Simulation summary

We ran rev-vdW-DF2 on B3N2As in #156 (at 4 GPa) and found that its density of states within about 0.2 eV of the Fermi level is 0.083 states/eV per atom.
When MgPt2Ni in Cmmm is calculated with r2SCAN+SOC, the density of states within about 0.2 eV of the Fermi level is 0.640 states/eV per atom, the largest spin moment on one atom is 0.829 μB and the largest orbital moment on one atom, in size is 0.035 μB.
We ran PBEsol on CoTe2 in Pnnm and found that its density of states within about 0.2 eV of the Fermi level is 0.852 states/eV per atom, its shear modulus (Hill average) is 49.92 GPa, its Young's modulus (Hill average) is 128.7 GPa, its Poisson's ratio (Hill average) is 0.289, its longitudinal speed of sound in a polycrystal is 4.503 km/s and its transverse speed of sound in a polycrystal is 2.453 km/s.
We ran LAK on MoGe in #198 and found that its density of states within about 0.2 eV of the Fermi level is 0.687 states/eV per atom.
We ran BEEF-vdW on ZrMoSe4 in #187 (on the lattice of TiMoSe4) and found that its density of states within about 0.2 eV of the Fermi level is 0.187 states/eV per atom.
When HfTiPd in #129 (on the lattice of HfTiCu) is calculated with PBEsol, the density of states within about 0.2 eV of the Fermi level is 0.831 states/eV per atom.
We ran LDA on Mg2Cu3S4Te in #160 (+3% uniaxial strain along [0001], other dimensions held) and found that its density of states within about 0.2 eV of the Fermi level is 0.598 states/eV per atom, its energy relative to the unstrained cell is 6.195 meV/atom and its uniaxial stress, positive in tension is 3.233 GPa.
We ran LDA (VWN) on BaPdInSi2 in #107 and found that its density of states within about 0.2 eV of the Fermi level is 0.349 states/eV per atom.
When TiNiSb in P63mc is calculated with r2SCAN, the density of states within about 0.2 eV of the Fermi level is 0.621 states/eV per atom, the Drude plasma energy (mean over directions) is 2.503 eV, the Drude plasma energy (in the basal plane) is 1.447 eV, the Drude plasma energy (along c) is 3.823 eV, the resistivity times mean free path, ρλ (mean over directions) is 23.09 10⁻¹⁶ Ω m² and the resistivity times mean free path, ρλ (in the basal plane) is 62.88 10⁻¹⁶ Ω m².
When Ag3Pd in I4/mmm is calculated with HSE06, the density of states within about 0.2 eV of the Fermi level is 0.226 states/eV per atom and the mean Fermi velocity is 13.04 10⁵ m/s.
We ran rev-vdW-DF2 on TiPt2Se6 in #164 (at 2 GPa) and found that its density of states within about 0.2 eV of the Fermi level is 0.277 states/eV per atom.
When CaGa3Al4 in #123 is calculated with HSE12, the density of states within about 0.2 eV of the Fermi level is 0.228 states/eV per atom.
We ran r2SCAN on Pt7Ga in #225 (on the lattice of Rh7Ga) (remark: doubtful) and found that its density of states within about 0.2 eV of the Fermi level is 0.935 states/eV per atom.
When PdTe5 in #65 (at 1.5 GPa) is calculated with LDA (remark: doubtful), the density of states within about 0.2 eV of the Fermi level is 0.369 states/eV per atom.
When Ti2HfMo2 in #166 (on the lattice of Ti2TaMo2) is calculated with MS0, the density of states within about 0.2 eV of the Fermi level is 1.132 states/eV per atom.
When Bi2Te3-type diindium tritelluride in #166 is calculated with HSEsol, the density of states within about 0.2 eV of the Fermi level is 0.182 states/eV per atom.
When Ta2Nb2MoP5 in #187 is calculated with HSE06, the density of states within about 0.2 eV of the Fermi level is 0.204 states/eV per atom.
When In2SnBi2 in #12 is calculated with HSE06 (remark: doubtful), the density of states within about 0.2 eV of the Fermi level is 0.395 states/eV per atom.
We ran HSEsol on In2GaTe2Se in P-3m1 (-1.5% biaxial strain in the (11-20) plane) (remark: doubtful) and found that its density of states within about 0.2 eV of the Fermi level is 0.396 states/eV per atom.
We ran WC on PtGaAgZn in #99 and found that its density of states within about 0.2 eV of the Fermi level is 0.337 states/eV per atom.
We ran r2SCAN+SOC on TiNbMoCu in F-43m (-1% biaxial strain in the (001) plane) and found that its density of states within about 0.2 eV of the Fermi level is 0.940 states/eV per atom, its mean Fermi velocity is 3.442 10⁵ m/s, its energy relative to the unstrained cell is 1.621 meV/atom and its mean in-plane stress, positive in tension is -1.644 GPa.
We ran TPSS on Ti2SiC in P4/mmm and found that its density of states within about 0.2 eV of the Fermi level is 0.193 states/eV per atom and its mean Fermi velocity is 3.566 10⁵ m/s.
When Sc2Pt4Cu2B in #139 is calculated with HSE06, the density of states within about 0.2 eV of the Fermi level is 0.340 states/eV per atom.
When ThSi2-type YSi2 in I41/amd (+1% biaxial strain in the (001) plane) is calculated with PBEsol, the density of states within about 0.2 eV of the Fermi level is 0.436 states/eV per atom, the energy relative to the unstrained cell is 0.784 meV/atom and the mean in-plane stress, positive in tension is 0.874 GPa.
We ran PBEsol on Zr4PdAg in I422 and found that its density of states within about 0.2 eV of the Fermi level is 1.081 states/eV per atom, its shear modulus (Hill average) is 20.55 GPa, its Young's modulus (Hill average) is 58.46 GPa, its elastic constant C11 is 165.7 GPa, its elastic constant C12 is 118.0 GPa and its elastic constant C13 is 93.57 GPa.
When MgLa2Y in #99 (+1.6% biaxial strain in the (001) plane) is calculated with SOGGA, the density of states within about 0.2 eV of the Fermi level is 1.237 states/eV per atom, the mean Fermi velocity is 2.881 10⁵ m/s, the energy relative to the unstrained cell is 1.183 meV/atom and the mean in-plane stress, positive in tension is 0.443 GPa.
We ran rSCAN on Sn3Si6C in Imm2 (at 2 GPa) and found that its density of states within about 0.2 eV of the Fermi level is 0.117 states/eV per atom.
When VMoN in #74 is calculated with PBEsol, the density of states within about 0.2 eV of the Fermi level is 0.505 states/eV per atom, the Drude plasma energy (mean over directions) is 3.603 eV and the resistivity times mean free path, ρλ (mean over directions) is 14.21 10⁻¹⁶ Ω m².
When In4NP2As in #160 (at 4 GPa) is calculated with PBEsol, the density of states within about 0.2 eV of the Fermi level is 0.083 states/eV per atom.
When In2Al2N3As in Pm (-1% biaxial strain in the (001) plane) is calculated with PBEsol, the density of states within about 0.2 eV of the Fermi level is 0.126 states/eV per atom, the energy relative to the unstrained cell is 2.106 meV/atom and the mean in-plane stress, positive in tension is -2.168 GPa.
We ran WC on Nb2Pd2LiAg in Amm2 (on the lattice of Zr2Pd2LiAg) and found that its density of states within about 0.2 eV of the Fermi level is 0.843 states/eV per atom.
We ran r2SCAN on VRuIrGa in #216 (at 3 GPa) and found that its density of states within about 0.2 eV of the Fermi level is 0.666 states/eV per atom, its mean Fermi velocity is 1.812 10⁵ m/s, its spin polarisation near the Fermi level is 97.14 % and its largest spin moment on one atom is 1.070 μB.